In replacing Cd (InCd) in Na₆Cd₇S₁₀ (space group Cm) was studied in a hydrogen-like model (on r2SCAN+rVV10's band mass) (remark: a hydrogen-like estimate), where its defect's deepest level by HSE06, from the nearer band edge equals 0.03 eV and its dopant donor level below the conduction-band bottom, by HSE06 equals 0.03 eV.